AgPd₆AuSn₄ in P-3m1, #164, at p = 1.5 GPa by PBE -> volume 18 A^3/atom
Mn3Co3Ni4 in P4mm by MACE-MPA-0 (machine-learned potential) -> volume 11 A^3/atom
MgZn3O4 in Amm2 by WC -> volume 12 A^3/atom
HfVTi₂O₈ in Cmm2, #35, (100)-plane biaxial strain: +1% by PET-OMat-S (machine-learned potential) -> volume 11 A^3/atom